1. GaAl$_{2}$N$_{3}$ [Immm, no. 71], +0.75% biaxial strain in the (010) plane: DFT-PBEsol volume 8.8 Å³/atom
2. Pb$_{3}$MgSe$_{2}$Te$_{2}$ [R3m, no. 160]: DFT-r2SCAN formation energy -0.71 eV/atom
3. Ba2VS2Se2 [I4/mmm]: DFT-PBEsol bulk modulus 60 GPa
4. LaPdSi [P-6m2, no. 187]: AM05 formation energy -0.92 eV/atom
5. MnSeTe [P3m1, no. 156]: r²SCAN+rVV10 magnetic moment 1.02 μB/atom
6. WMoTe4 [Cmm2]: r²SCAN+rVV10 computed band gap 1.04 eV
7. ScPb$_{2}$TaO$_{6}$ [Amm2, no. 38]: PET-OMAD-S (machine-learned potential) shear modulus (Hill average) 50.02 GPa, Young's modulus (Hill average) 131.4 GPa, Poisson's ratio (Hill average) 0.314, longitudinal speed of sound in a polycrystal 4.525 km/s, transverse speed of sound in a polycrystal 2.358 km/s, elastic Debye temperature 329.2 K
8. Ti$_{3}$Mo$_{2}$WB$_{6}$ [C2, no. 5]: DFT-r2SCAN density 7.886 g/cm³, mean distance to the nearest neighbour 2.079 Å, lattice constant a 6.915 Å, lattice constant b 8.419 Å, lattice constant c 4.416 Å, β of the conventional cell 106.9 °
9. YScIn$_{2}$N$_{4}$ [P2/m, no. 10]: WC (remark: doubtful: it includes the strain energy of another functional's geometry) formation energy -0.88 eV/atom
10. Be2CuGaS4 [I-42m]: GW (G0W0@PBEsol) computed smallest direct gap 3.393 eV
11. Ga3AlN4 [R3m]: DFT-r2SCAN lowest optical phonon at the zone centre (negative if imaginary) 107.8 cm⁻¹, mean electronic relative permittivity 5.128, long-wavelength refractive index (mean over directions) 2.264, birefringence (extraordinary less ordinary index) -0.005
12. Mn$_{2}$Fe$_{4}$Al$_{3}$Sn$_{3}$ [Imm2, no. 44]: AM05 (remark: doubtful: it includes the strain energy of another functional's geometry) formation energy -0.06 eV/atom
13. In$_{3}$Ga$_{2}$AsSb$_{4}$ [R3m, no. 160]: r²SCAN+rVV10 volume 30.9 Å³/atom
14. Sc$_{2}$GaAlN$_{4}$ [P4/mmm, no. 123], -2.4% biaxial strain in the (001) plane: HLE16 computed smallest direct gap 1.046 eV
15. Pd$_{8}$TeS [P-4, no. 81], -1.6% biaxial strain in the (001) plane: HSE12s volume 15.7 Å³/atom
16. Ti2CO [R3m]: N12 density of states within about 0.2 eV of the Fermi level 0.228 states/eV per atom, mean Fermi velocity 2.868 10⁵ m/s